Compound	Symmetry	Method	Shear modulus (Hill average) [GPa]	Young's modulus (Hill average) [GPa]	Highest zone-centre vibration of the computed cell [cm⁻¹]	Energy of mixing from Sr2SnS4 and Ba2SnS4 in the Ama2 structure [meV/atom]	Poisson's ratio (Hill average)	Longitudinal speed of sound in a polycrystal [km/s]
barium strontium tin sulfide (Ba3SrSn2S8)	C2, #5	MACE-MPA-0 (machine-learned potential)	14.27	36.56	333.3	-0.693	0.281	3.480